Computed values

Calculations on an O atom (bonded to 1 In, 1 Ga and 1 Zn; 3.77 Å from the defect) at an O vacancy holding one H (charge -1; as H on metal; the missing O was bonded to 2 In and 1 Zn; nearest metals In at 1.9 Å, In at 2.0 Å, In at 2.6 Å, Ga at 3.2 Å and Ga at 3.3 Å) in amorphous InGaZnO4 cooled from the melt at 270 K/ps with r2SCAN meta-GGA (remark: not checked against measurements; a learned potential made the glass; metals trap two of the electrons, and in HSE06 such forms are almost never as stable as charge +1; includes a lasting rearrangement of the glass; without the cell's charged background, about 0.2 eV higher per unit of positive charge; with the core hole its sign may differ) yield an initial-state O 1s binding energy relative to the average for oxygen in the defect-free film of -0.16 eV and an O 1s binding energy shift in the initial-state approximation, relative to the same atom without the defect of 0.22 eV.